{"compound": "alpha-Al2O3", "space_group": "R-3c", "system": "F on O's site next to Hf on Al's site, charge +1, spin 1/2, about C1 symmetry, nucleus: Al with 5 O at 1.77 to 2.03 Å, 2.8 Å from the atom with the most spin", "method": "DD-PBE0 on HSE06 geometries", "remark": "the isotropic part lacks core polarization", "isotropic ²⁷Al HFCC [MHz]": 139, "b(²⁷Al) = (A_∥ − A_iso)/2 [MHz]": 13.3}
{"compound": "a parallel bilayer of GaSe-type InS on ZrSe2 sliding from AbC AbbA to AbC BccB stacking", "system": "sites lettered from the bottom, anions in capitals, strained to a common lattice", "method": "r2SCAN+rVV10", "remark": "not checked against measurements", "a-axis lattice constant [Å]": 3.824, "ZrSe2 layer biaxial strain [%]": 0.86, "biaxial strain of the GaSe-type InS layer [%]": -0.83, "electrostatic potential step change (top − bottom, in vacuum) [mV]": -35.8, "switchable 2D polarisation (half the magnitude of the change in vertical dipole per unit area) [pC/m]": 0.159, "interlayer binding energy (in AbC AbbA stacking) [meV/Å²]": 16.14}
{"compound": "NH2 adsorbed on Ir(111) precovered with 7.8 Cl per nm²", "system": "1.03 nm² cell", "method": "rev-vdW-DF2", "remark": "the layer rearranges into a higher form than its reference, and a lower one may exist; the search may have missed a lower arrangement of the layer", "minimum bond length from adsorbed-species nitrogen to surface iridium [Å]": 2.03, "N-H bond length of the adsorbed species [Å]": 1.03}
{"compound": "Ru(0001) covered by a quarter monolayer of hcp-hollow O in a (2×2) structure", "system": "band of the antisymmetric C-H stretch of CH3 bonded to Pt (4 modes per cell) at the reacting site after the step Pt(MeCp)Me3 → Pt(MeCp)Me2* + Me*, cell area 1.0 nm²", "method": "r2SCAN+rVV10", "remark": "the product may have lower forms", "mean bond distance of the stretching bonds [Å]": 1.092, "longitudinal Cartesian force constant between the bonded atoms [eV/Å²]": 30.5}
{"compound": "homogeneous gas-phase silylation step SnCl4 + Si2Cl6 → Sn(SiCl3)Cl3 + SiCl4", "method": "ωB97X-D3(BJ)", "length of the reacting Sn–Cl bond in the first reactant [Å]": 2.28, "MBO(Sn–Cl) for the reacting bond in the first reactant": 1.04, "Sn partial charge in the first reactant (Hirshfeld scheme) [e]": 0.56, "bond length r(Si–Si) for the reacting bond of reactant 2 [Å]": 2.31, "Si-Si Mayer bond order (reacting bond, second reactant)": 0.90, "partial atomic charge (Hirshfeld) on the reacting silicon of the second reactant [e]": 0.24}
{"compound": "o-hafnium(IV) oxide", "space_group": "Pca21, no. 29", "system": "defect pair of a La-for-Hf substitution and a Ta-for-Hf substitution, charge -3, spin 1/2, about C1 symmetry, nucleus: La with 8 O at 2.23 to 2.57 Å, part of the defect, 3.59 Å from the atom with the most spin", "method": "r2SCAN on HSE06 geometries", "remark": "the electron may be partly the host's own", "net spin within the atom's Voronoi cell [electrons]": 0.002}
{"compound": "α-cristobalite SiO2(101) surface with 4.9 single silanol groups per nm²", "system": "band of the O-H stretch of hydrogen-bonded OH bonded to Si (one mode per cell) at the reacting site after the step O-HfCl3* + H2S → O-HfCl2(SH)* + HCl (earlier: HfCl4 binds at O-H and loses Cl as HCl), cell area 1.6 nm²", "method": "rev-vdW-DF2", "remark": "the product may have lower forms", "mean bond distance of the stretching bonds [Å]": 0.993}
{"compound": "ZrSi2", "space_group": "Cmcm", "system": "free-standing 4.71 nm thick (010) film, 31 atomic layers, both faces Si-terminated and cut 2.14 Å above the next Zr layer, 300 K, current along [100]", "method": "RPBE on rescaled r2SCAN geometries", "remark": "not checked against measurements", "Sharvin conductance per unit width [G₀/nm]": 19.9, "G_ballistic/A [×10¹⁵ S/m²]": 0.326, "per-area ballistic conductance ratio (G/A)/(G/A)_bulk": 0.956, "(σ/τ)/(σ/τ)_bulk at equal constant τ": 0.797}
{"compound": "GaN(10-10), clean surface", "system": "band of the symmetric C-H stretch of CH3 bonded to Si (the lower in wavenumber of 2 such; one mode per cell) at the reacting site after the step SiMe3(NMe2) → SiMe3* + NMe2*, cell area 1.0 nm²", "method": "rev-vdW-DF2", "remark": "the product may have lower forms", "mean bond distance of the stretching bonds [Å]": 1.108}
{"compound": "bare MgO(100)", "system": "C atom (in a molecule with no bond to the surface; bonded to 3 H and C; one of 2 alike) of intact adsorbed Ru(EtCp)2, coverage 0.71 per nm²", "method": "r2SCAN ΔSCF on r2SCAN+rVV10 geometries", "remark": "its lab check passed, but had no case like this", "binding energy E_b of the carbon 1s level with respect to the vacuum level of the surface without adsorbates (calibrated to one measured line) [eV]": 289.50}
{"compound": "substitutional zinc on an ruthenium site in a-Ru46W28N26", "system": "averaged over sites", "method": "RPBE on r2SCAN geometries", "remark": "not checked against measurements; a learned potential made the glass; only 1 site gave a value; sites were chosen for an easy hop of the host's atom", "vacancy exchange barrier with a neighboring Ru vacancy [eV]": 0.16, "vacancy-hop activation energy relative to Ru self-diffusion (migration barrier difference minus binding energy) [eV]": -0.58}
{"compound": "thermal ALD, film: Ni2Al3, starting surface: Ni2Al3(10-11), Al-terminated, pulse sequence: Ni(CH2CHCH2)2, Al(CH3)3", "system": "doses: 10 Pa for 2 s then 100 Pa for 10 s, with 5 s purges", "method": "a mean-field microkinetic model on RPBE//rev-vdW-DF2 (worse than guessing on published processes)", "remark": "this model missed its lab check; growth from the precursor alone may be false; the precursor already loosens a ligand as it lands; the model has no sink for the precursor's carbon, so any that stays limits growth; saturation is unsure, as dense layers rebuild the surface; no growth of Ni2Al3, with solid C favoured; that may be false, as this functional puts deposition too far uphill; the co-reactant alone keeps depositing its own metal; a gap in growth may be false, as a full layer can jam in the model", "net growth per cycle (GPC) of Al at 300 °C [atoms/nm²]": 0.36, "net growth per cycle (GPC) of Ni at 300 °C [atoms/nm²]": 0.012}
{"compound": "(0001) surface of β-Si3N4 terminated by NH2 (6.0 nm⁻²) and NH (6.0 nm⁻²)", "system": "etch step (*N)2SnF2 + HF(g) + H2O(g) → (*N)SnF3···*NH + H2O(g) (HF adding across the Sn-N back bond, with H2O as the proton's relay; once the site has reacted with 1 HF; Sn in place of the reacting Si atom; the site also has a dative bond to *NH2), 1.50 nm² surface cell", "method": "HSE06-D3(BJ)//r2SCAN+rVV10", "remark": "not checked against measurements", "reaction energy from separated reactants to separated products [eV]": -0.71, "ΔE_rxn from isolated reactants to adsorbed products (before desorption) [eV]": -1.33, "energy required to desorb the volatile reaction product [eV]": 0.61}
{"compound": "tetragonal GaAlSb2", "space_group": "P-4m2, no. 115", "system": "vanadium-for-Al substitution, ordered phase of the alloy", "method": "r2SCAN+rVV10 with HSE06 band edges", "remark": "spin-orbit coupling matters here, and is left out; less sure for a partly filled d or f shell; a charge may not be stable; this method missed its lab check", "charge-state transition level (0/1−) referenced to the VBM [eV]": 0.98, "charge-state transition level (0/1−) under the CBM [eV]": 0.11}
{"compound": "anatase TiO2", "space_group": "I41/amd", "system": "interstitial N, in the lowest form on its migration path", "method": "DFT-HSE06", "remark": "not checked against measurements", "lowest of the three principal elastic dipole components, charge -1, Fermi level pinned to the VBM (positive = lattice dilation) [eV]": 3.7, "middle of the three eigenvalues of the elastic dipole P, charge state q = -1, Fermi level pinned at the VBM, P > 0 for expansion [eV]": 5.1, "maximum principal elastic dipole, charge -1, E_F − E_VBM = 0 (positive for expansion) [eV]": 7.1}
{"compound": "Al–N bond cleavage in AlCl2(H2O)-NHAl(OH)2(H2O) (a cluster model of AlN) by HCl in aqueous solution", "system": "3 extra explicit H2O, [preassociated etchant] = 1 M, via initial coordination of the entering group to the metal", "method": "LC-ωPBE-D3(BJ)/SMD//B3LYP-D4", "remark": "this method missed its lab check; a structure keeps a stray imaginary mode; the metal has fewer neighbors than in many solids, so may react far more easily than its film; the metal may hold too few waters; ωB97M-V's barriers on metals are below measured ones; forms with a further bridge, which can be much lower, were left out", "Gibbs free energy of activation ΔG‡ at 25 °C for the greatest climb from the reactants or any previously reached minimum [kJ/mol]": 82.8, "log10(k_Eyring/s⁻¹) per bond at 25 °C with 1 mol/L pre-associated etchant": -1.7}
{"compound": "product complex of the gas-phase ligand exchange Al(C2H5)2(CH3) + Al(CH3)3 → Al(C2H5)(CH3)2 + Al(C2H5)(CH3)2", "system": "spin-zero state", "method": "ωB97X-D3(BJ)", "Al-C distance (shorter bond that the reaction breaks) [Å]": 2.13, "Al-C Mayer bond order (shorter bond that the reaction breaks)": 0.60, "Al-C distance (longer bond that the reaction breaks) [Å]": 3.66, "Al-C Mayer bond order (longer bond that the reaction breaks)": 0.00, "aluminum–carbon distance of the shorter bond formed during the reaction [Å]": 1.96, "aluminum–carbon Mayer bond order for the shorter bond formed during the reaction": 1.08}
{"compound": "hexagonal carborundum", "space_group": "P63mc, no. 186", "system": "Cr substituting for Si at the C-core vacancy-type Frank partial dislocation, 4H polytype, b = 1/4[0001], ξ along ⟨11-20⟩, faulted (0001) plane, lowest-energy core among those searched, 12.3 Å line length per defect", "method": "DFT-r2SCAN", "remark": "this method missed its lab check in Si", "defect–dislocation binding energy for q = 0, positive for attraction [eV]": 1.55, "defect–dislocation binding energy for q = -1, positive for attraction [eV]": 2.20}
{"compound": "the aqueous cleavage of the Sn-O bond of Sn(OH)3-OSn(OH)3 (a cluster model of SnO2) by water (helped by NH3)", "system": "3 further explicit waters, etchant at 1 mol/L, hydrolysis", "method": "ωB97M-V/SMD//B3LYP-D4", "remark": "this method missed its lab check; includes the metal's uptake of water; the metal may hold too few waters; forms with a further bridge, which can be much lower, were left out", "electronic energy of the entrance-channel complex relative to the separated-reactant asymptote [kJ/mol]": -219.1, "ΔE‡ for Sn–O cleavage relative to separated reactants [kJ/mol]": -168.7}
{"compound": "gas-phase abstraction SiH(N(CH3)2)3 + H → SiH(N(CH2)(CH3))(N(CH3)2)2 + H2", "method": "ωB97X-D3(BJ)", "length of the reacting C–H bond in the first reactant [Å]": 1.10, "MBO(C–H) for the reacting bond in the first reactant": 0.95, "Hirshfeld atomic charge of the carbon at the reaction centre in the first reactant [e]": -0.06}
{"compound": "hexagonal tantalum(III) nitride", "space_group": "P-62m, no. 189", "system": "Ti interstitial migration", "method": "PBEsol on r2SCAN geometries", "remark": "not checked against measurements", "migration barrier E_m (∥ [001]) [eV]": 1.12, "3D migration barrier [eV]": 1.23}
{"compound": "cubic cadmium monosulfide", "space_group": "F-43m, no. 216", "system": "tensile loading in the [110] direction, uniaxial stress state", "method": "DFT-r2SCAN", "true tensile stress at 1% strain [GPa]": 0.49, "true tensile stress at 2.5% strain [GPa]": 1.21, "true tensile stress at 5% strain [GPa]": 2.29, "true tensile stress at 7.5% strain [GPa]": 3.27, "true tensile stress at 10% strain [GPa]": 4.12, "true tensile stress at 12.5% strain [GPa]": 4.80}
{"compound": "Si dangling-bond defect backed by Ge, O and Si, one each, near the interface of HfO2/SiO2 on Si0.5Ge0.5(001) strained to Si", "system": "0.7 Å into the Si0.5Ge0.5 from interface 1, the upper (001) face of Si0.5Ge0.5 against SiO2, total charge 0, reaction: Si• + NH3 → Si-NH2 + H", "method": "r2SCAN + transition-state theory with a kT/h prefactor", "remark": "one path at one site in one model; the released atom ends up bonded, not free; not checked against measurements", "log₁₀ of the forward reaction rate (s⁻¹) including zero-point energy at 125 °C": -19.3, "log₁₀ of the forward reaction rate (s⁻¹) including zero-point energy at 400 °C": -5.9, "zero-point-corrected log10 of the reverse reaction rate in s⁻¹ at 125 °C": -4.8, "zero-point-corrected log10 of the reverse reaction rate in s⁻¹ at 400 °C": 2.7}
{"compound": "the reaction MoO2Cl2* → MoOCl2* + O* on Mo(321) precovered with 5.4 Al per nm²", "system": "1.11 nm² cell", "method": "RPBE//rev-vdW-DF2", "remark": "it may split as it lands", "activation barrier relative to the adsorbed reactant [eV]": 0.35}